r2SCAN gives the (001) surface of CrNiP [Pnma] (6.7 Å film) (remark: not the ground state; doubtful) an E_surf of 1.9 J/m^2.